First-principles data

We ran r2SCAN + SOC on valence-band holes in Ge2OF2 (C2/m, monoclinic) and found that its Seebeck coefficient at 300 K (doping 1e+18 per cm³) is 624 μV/K, its Seebeck coefficient at 300 K (doping 1e+19 per cm³) is 426 μV/K, its Seebeck coefficient at 300 K (doping 1e+20 per cm³) is 238 μV/K and its Seebeck coefficient at 300 K (doping 1e+21 per cm³) is 92 μV/K. When valence-band holes in BaYAgSe3 (Cmcm, orthorhombic) is calculated with HSE06 + SOC, the Seebeck coefficient at 300 K (doping 1e+18 per cm³) is 417 μV/K, the Seebeck coefficient at 300 K (doping 1e+19 per cm³) is 231 μV/K, the Seebeck coefficient at 300 K (doping 1e+20 per cm³) is 106 μV/K and the Seebeck coefficient at 300 K (doping 1e+21 per cm³) is 32 μV/K. We ran HSE06 + SOC on holes in Ge2O3 (R-3) and found that its Seebeck coefficient at 300 K (doping 1e+18 per cm³) is 441 μV/K, its Seebeck coefficient at 300 K (doping 1e+19 per cm³) is 248 μV/K, its Seebeck coefficient at 300 K (doping 1e+20 per cm³) is 90 μV/K and its Seebeck coefficient at 300 K (doping 1e+21 per cm³) is 28 μV/K. We ran HSE06 + SOC on valence-band holes in BaSi2P2 (P42mc, tetragonal) and found that its Seebeck coefficient at 300 K (doping 1e+18 per cm³) is 343 μV/K, its Seebeck coefficient at 300 K (doping 1e+19 per cm³) is 161 μV/K and its Seebeck coefficient at 300 K (doping 1e+20 per cm³) is 47 μV/K.